{"formula": "Cu3TaTe4 (copper tantalum telluride)", "sg": "P-43m, No. 215", "xc": "r2SCAN+rVV10, for one domain at 0 K", "unsigned longitudinal piezoelectric modulus d in the c direction [pC/N]": 0.0}